Computed values

r2SCAN meta-GGA predicts that Ba₂Fe₂O₅ (P6̄m2) has an E_form of -2.3 eV/atom.